DFT results

Na7P5O16 (P1) by r2SCAN+rVV10 -> average volume per atom 13.7 Å³ per atom
NaLiW2N2F8 (C2) by r²SCAN -> D_calc 5.00 g/cm³, formation energy with respect to competing phases 46 meV/atom, atomisation energy per atom 4.91 eV/atom
rhombohedral ordered In0.25Ga0.75Se (R3m) by HSE -> theoretical smallest valence-to-conduction band separation at the same k-point 1.56 eV
alpha-HfNI by rev-vdW-DF2 -> theoretical monolayer E_g,dir − E_g 0.00 eV, IP of the freestanding monolayer 5.92 eV, vacuum-level shift from one side of a freestanding layer to the other 0.00 eV, theoretical band gap shift of the free-standing single layer relative to the bulk 0.10 eV, total magnetic moment per area of an isolated single layer 0 μB per nm²